- BiAlPb2O6 (Fm-3m), at 12 GPa: r2SCAN meta-GGA volume 12.0 Å³/atom
- NiFe5 (P-6m2): MACE-MPA-0 (machine-learned potential) (remark: not the ground state) elastic constant C44 28.62 GPa, Poisson's ratio (Hill average) 0.194, longitudinal speed of sound in a polycrystal 3.649 km/s, transverse speed of sound in a polycrystal 2.248 km/s, elastic Debye temperature 327.0 K